DFT results

Calculations on γ-In2Se3 (P61) with r2SCAN + spin-orbit coupling yield an intrinsic conductivity normalised by the relaxation time τ at 900 K of 0.00073 ×10¹⁸ per Ω m s.